First-principles data

When SnCdHg2Se4 [I-42m] is calculated with r2SCAN, the enthalpy of mixing ΔH_mix from the I-42m end members SnHg3Se4 and SnCd3Se4 is 3.227 meV atom⁻¹.